First-principles data

Calculations on monoclinic Zn₃Mg₅O₈ (Pm, #6) with DFT (PBEsol) yield an E_mix (ref. ZnO and MgO, both R3m) of -8.423 meV atom⁻¹.